First-principles data

DD-PBE0 on HSE06 geometries run on AlN (aluminum nitride), (V_Al–B_Al) defect complex, charge -2, spin 1/2, about C1 symmetry, nucleus: Al with 4 N at 1.88 to 1.90 Å, 4.65 Å from the atom with the most spin (remark: the isotropic part lacks core polarization) finished: isotropic ²⁷Al HFCC = 4.25 MHz, ²⁷Al anisotropic hyperfine constant b (A∥ = a + 2b) = 0.78 MHz